Task: estimate the DFT (PBE) result for the neutral Si vacancy (VSi) (site 1 of 2) in GeSi2N4 (space group Cc) (28-atom cell, from the pure elements) (remark: doubtful: it includes the strain energy of another functional's geometry).
Answer: E_form 9.5 eV